gaseous TeF3, name: tellurium trifluoride by G0W0@ωB97X-D3(BJ)//ωB97X-D3(BJ) (remark: not checked against measurements) → binding energy of occupied level 1 counted down from the HOMO, degenerate levels counted once 10.6 eV, binding energy of occupied level 2 counted down from the HOMO, degenerate levels counted once 12.6 eV, binding energy of occupied level 3 counted down from the HOMO, degenerate levels counted once 13.1 eV, binding energy of occupied level 4 counted down from the HOMO, degenerate levels counted once 14.3 eV, binding energy of occupied level 5 counted down from the HOMO, degenerate levels counted once 14.6 eV, binding energy of occupied level 6 counted down from the HOMO, degenerate levels counted once 14.9 eV
bare Ir(111), ordered monolayer of the alkyne C20H38 (R-C≡CH → RCC* + ½ H2, R = octadecyl), 5.24 molecules per nm², 1 per cell by optB88-vdW on rev-vdW-DF2 geometries (remark: not checked against measurements; noisy by about 0.05 eV) → bare-substrate work function 5.77 eV
the reaction MoO2(acac)2* → MoO2(acac)* + acac* on Mo(110) precovered with 24.0 B per nm², 1.75 nm² cell, acac: acetylacetonate by RPBE//rev-vdW-DF2 (remark: the search may have missed a lower arrangement of the layer; the saddle is mainly another motion than the bond's breaking; it binds differently on the clean surface) → TS energy shift, covered minus clean surface, gas-referenced 2.73 eV
bare monoclinic HfO2(-111), surface Hf atom (bonded to 6 O, and to N of the adsorbate; 0.9 Å below the adsorbate-free surface's top heavy atom; one of 3 alike) beside the adsorbed product of the step Zr(NMe2)4 → Zr(NMe2)3* + NMe2*, coverage 0.76 per nm² by HSE06 ΔSCF on r²SCAN+rVV10 geometries (remark: its lab check passed, but had no case like this; the product may have lower forms; less sure for a transition metal in a compound) → hafnium 4f7/2 core-electron binding energy shift (ΔCEBE) from the same level in the substrate -0.01 eV
cubic BN [F-43m], Mg_i at the core of the undissociated screw dislocation, Burgers vector 1/2⟨110⟩, line along ⟨110⟩, lowest-energy core found, one defect per 10.2 Å of dislocation line by DFT-r2SCAN (remark: this method missed its lab check in Si) → segregation energy from the bulk (charge state +2) to the dislocation core (charge state 0), Fermi level at mid-gap, sign chosen so that positive means attraction 7.88 eV, defect–dislocation binding energy for q = +2, positive for attraction 5.72 eV, defect–dislocation binding energy for q = +1, positive for attraction 7.63 eV, defect–dislocation binding energy for q = 0, positive for attraction 7.64 eV, defect–dislocation binding energy for q = -2, positive for attraction 9.51 eV
elementary step *HI → *H + *I on the Si/Ti-terminated (0001) surface of Ti5Si3 by harmonic transition-state theory on rev-vdW-DF2 (remark: this method missed its lab check on barriers; the program warned about an electronic state; the saddle is mainly another motion than the bond's breaking) → log₁₀ of the forward rate constant k_f (s⁻¹) at 200 °C 12.1, log₁₀ of the forward rate constant k_f (s⁻¹) at 300 °C 12.2, log₁₀ of the forward rate constant k_f (s⁻¹) at 400 °C 12.3, log10 of the reverse reaction rate per site in s⁻¹ at unit coverages and 300 °C -16.9, log10 of the reactive sticking coefficient at 300 °C 0.0
dimerized silicon (100)-(2×1) whose dimers each carry one hydrogen atom and one OH group, the latter always on the same side of the row, reaction O-H* + O-Ti(NMe2)3* → (O)2Ti(NMe2)2* + HNMe2 (later ligand exchange; following O-H* + Ti(NMe2)4 → O-Ti(NMe2)3* + HNMe2; the grafted Ti is bonded to one O of the surface), simulation cell of area 1.18 nm² by HSE06-D3(BJ)//r²SCAN+rVV10 (remark: its k-points omit Γ, so the gap may be too wide; may be largely strain) → calculated thin-slab band gap including surface states after the reaction and removal of any gaseous product 1.98 eV, highest occupied level of the slab relative to the vacuum level after the reaction and removal of any gaseous product -4.78 eV, lowest unoccupied orbital energy of the slab on the vacuum scale after the step, once any gaseous product has left -2.80 eV
gaseous SiCl3(StBu), name: (tert-butanethiolato)trichlorosilane by G0W0@ωB97X-D3(BJ)//ωB97X-D3(BJ) → binding energy of occupied level 1 counted down from the HOMO, degenerate levels counted once 9.7 eV, binding energy of occupied level 2 counted down from the HOMO, degenerate levels counted once 11.1 eV, binding energy of occupied level 3 counted down from the HOMO, degenerate levels counted once 11.6 eV, binding energy of occupied level 4 counted down from the HOMO, degenerate levels counted once 11.7 eV, binding energy of occupied level 5 counted down from the HOMO, degenerate levels counted once 12.1 eV, binding energy of occupied level 6 counted down from the HOMO, degenerate levels counted once 12.6 eV
SiH2 adsorbed on F-precovered (17.7 nm⁻²) Si-terminated Mo3Si(110), A = 1.35 nm² by RPBE//rev-vdW-DF2 (remark: the same calculation in rev-vdW-DF2 missed its lab check on clean surfaces; the surface itself rearranges; the layer rearranges into a higher form than its reference, and a lower one may exist; an adsorbed state may be short-lived) → formation energy relative to SiH4(g) and H2(g) 1.94 eV, adsorption energy relative to that on the clean surface (positive = destabilized) 2.54 eV
beta-N4Si3 [P6_3/m], Hf_Si center, net charge -2 per defect, number density 1 x 10^20/cm^3, scattering by free charge carriers excluded by HSE06 (partly with r²SCAN force constants) + T-matrix and Boltzmann transport (remark: the same calculation in r2SCAN missed its lab check on dopants that give free carriers; the defect's scattering is probably a little low; this method makes the pure crystal's conductivity far too high) → average inverse relaxation time for phonon-defect scattering at 2 THz (force-constant change ΔK only) 1.6 ns⁻¹, average inverse relaxation time for phonon-defect scattering at 3 THz (force-constant change ΔK only) 34 ns⁻¹, average inverse relaxation time for phonon-defect scattering at 4 THz (force-constant change ΔK only) 57 ns⁻¹, average inverse relaxation time for phonon-defect scattering at 6 THz (force-constant change ΔK only) 250 ns⁻¹, average inverse relaxation time for phonon-defect scattering at 8 THz (force-constant change ΔK only) 200 ns⁻¹, average inverse relaxation time for phonon-defect scattering at 12 THz (force-constant change ΔK only) 180 ns⁻¹
the Σ3 (441)/(225)[1-10] asymmetric tilt grain boundary in bcc Ta by r²SCAN + Landauer transport (remark: this method missed its lab check; may include another fault beside the boundary; a lower structure may exist; may depend on the cell's size) → specific resistance 1.19 fΩ m², average reflection probability R for electrons incident from the (441) grain 67.1 %, average reflection probability R for electrons incident from the (225) grain 67.5 %, area-normalised Landauer conductance, G/A 0.5640 ×10¹⁵ S/m²
amorphous ternary oxide containing indium and zinc in a mole ratio of 1 to 3, O atom (bonded to 3 Zn at 1.90 to 1.94 Å), non-defective cell, melt-quench realization 5 by LAK on r²SCAN geometries (remark: such values missed their lab check; a learned potential made the glass) → ¹⁷O quadrupole coupling constant (C_Q) 3.31 MHz
interstitial B in the subsurface region of the Si-terminated h-MoSi2(10-11) surface, B areal density 1.4 nm⁻², energetically preferred site in the top 2.15 Å of the solid by rev-vdW-DF2 → frequency ν of the softest of the three localized B modes with the host held fixed 449 cm⁻¹, middle of the three vibrational frequencies of B (host atoms fixed) 531 cm⁻¹, B vibrational frequency (highest of three modes, frozen lattice) 656 cm⁻¹
low-cristobalite SiO2(101) (single-silanol coverage: 4.9 nm⁻²), band of the bend of OH bonded to Si (mixed with the Si-O stretch of OH bonded to Si; motion of the slab's own bonds; one mode per cell) at the reacting site before the step O-H* + SiH2I2 → O-SiH2I* + HI, simulation cell of 1.6 nm² by r²SCAN+rVV10 (remark: not checked against measurements) → IR band intensity per simulation cell (electric field along the surface normal) 2.2 km/mol
MgO, Ti_Mg–Ga_Mg center, lowest-energy configuration for each charge state by DD-r²SCAN (remark: the supercell may bias an open shell's anisotropy; not checked against measurements) → lowest principal value of the elastic dipole tensor for q = +1, E_F = E_VBM (positive = expansive) 3.1 eV, middle principal elastic dipole moment at charge +1, Fermi level at VBM (sign convention: positive expands the crystal) 3.3 eV, highest principal component of the elastic dipole tensor, P_max (charge state +1, Fermi level at the valence band maximum, positive for expansion of the host) 5.3 eV
Ga2O3 (amorphous), O atom (bonded to 3 Ga; to 4 Ga without the defect; 3.39 Å from the defect) at an O vacancy (charge 0; the missing O was bonded to 2 Ga; nearest metals Ga at 1.4 Å, Ga at 1.6 Å, Ga at 2.7 Å, Ga at 3.6 Å and Ga at 3.6 Å) by DFT-r2SCAN (remark: not checked against measurements; a learned potential made the glass; with the core hole its sign may differ) → initial-state ΔBE(O 1s) vs. the O mean in the defect-free film -0.47 eV, initial-state contribution to the O 1s binding energy shift, referenced to the same atom with no defect present -0.22 eV
elementary step Rh(CH2CHCH2)(CO)2* → Rh(CH2CHCH)(CO)2* + H* on the Cl-precovered (7.6 per nm²) Si-terminated RhSi(011) surface of MnP type, axes b < a < c, A = 1.58 nm² by harmonic transition-state theory on rev-vdW-DF2 (remark: this method missed its lab check on clean surfaces' barriers; the layer rearranges into a higher form than its reference, and a lower one may exist; the barrier may be too low, as DFT didn't follow the whole path; may be too fast, as any rise to the separated fragments isn't counted) → log₁₀ of the forward rate constant k_f (s⁻¹) at 200 °C 4.4, log₁₀ of the forward rate constant k_f (s⁻¹) at 300 °C 6.1, log₁₀ of the forward rate constant k_f (s⁻¹) at 400 °C 7.3, decadic logarithm of the reactive sticking coefficient at 300 °C in the absence of blocking by the layer -4.5
amorphous ternary oxide containing gallium and zinc in a mole ratio of 1 to 5, O atom (bonded to 2 Ga and 1 Zn; 3.19 Å from the defect) at an O vacancy (charge +2; the missing O was bonded to 2 Ga and 1 Zn; nearest metals Ga at 2.1 Å, Zn at 2.6 Å, Zn at 3.0 Å, Ga at 3.3 Å and Zn at 3.4 Å) by DFT-r2SCAN (remark: such values missed their lab check; a learned potential made the glass) → ¹⁷O quadrupole coupling constant (C_Q) -4.65 MHz, EFG tensor asymmetry 0.88
amorphous ternary oxide containing indium and zinc in a mole ratio of 1 to 2, O atom (bonded to 3 In and 1 Zn; 3.05 Å from the defect) at an O vacancy holding two H (charge 0; as two H on metals; the missing O was bonded to 2 In and 2 Zn; nearest metals In at 2.1 Å, Zn at 2.2 Å, Zn at 2.4 Å, In at 2.8 Å and Zn at 3.0 Å) by DFT-r2SCAN (remark: not checked against measurements; a learned potential made the glass; includes a lasting rearrangement of the glass; with the core hole its sign may differ) → initial-state ΔBE(O 1s) vs. the O mean in the defect-free film 0.05 eV, initial-state contribution to the O 1s binding energy shift, referenced to the same atom with no defect present 0.24 eV
CdTe, P_Te–P_Te center, charge +1, C2v symmetry, atom: one of the defect's two P, with 1 P and 3 Cd as neighbours by DFT-r2SCAN → on-site force constant along the stiffest axis (all other atoms fixed) 13.6 eV/Å², middle eigenvalue of the on-site force-constant matrix with all other atoms held fixed 8.17 eV/Å², lowest eigenvalue of the single-atom Hessian (all other atoms frozen) 4.11 eV/Å²
V_Ga close to the coherent Al0.25Ga0.75N/GaN(0001) heterointerface, Al0.25Ga0.75N strained to GaN, d = 4.2 Å from interface 2 into GaN, (000-1) N-face of GaN abutting Al0.25Ga0.75N, NN: 4 N by DFT-HSE06 (remark: one site in one model; the defect moves or rebonds away from this site; includes a wider rearrangement of the stack; this method missed its lab check) → +3/0 CTL relative to the Al0.25Ga0.75N VBM 1.03 eV, E_CBM(Al0.25Ga0.75N) − ε(+3/0) 2.69 eV
P42/nmc-phase Hf0.5Zr0.5O2 (tetragonal), in-plane lattice fixed to the polar phase's (011) plane at +1% biaxial strain, most stable orientation of this phase, one Hf16Zr16O64 special quasirandom structure by r²SCAN+rVV10 (remark: this method missed its lab check) → relative energy (polar Pca2_1 film = 0) 62.3 meV per formula unit
clean Ru(0001), band of the torsion of CH3 bonded to C (the lower in wavenumber of 2 such; one mode per cell) at the reacting site after the step SiH3(NiPr2) → SiH3* + NiPr2*, simulation cell of 1.0 nm² by DFT-PBEsol (remark: such values missed their lab check in r2SCAN+rVV10; the product may have lower forms) → harmonic frequency ω 293 cm⁻¹
3C-CSi, Br_C center, charge state +1 by DFT-PBEsol (remark: from a small supercell, whose images affect the defect strongly) → d(Br–Si) for the 4 closest Si atoms 2.38 Å, Br–Si stretching force constant for the 4 nearest Si neighbors 4.2 eV/Å²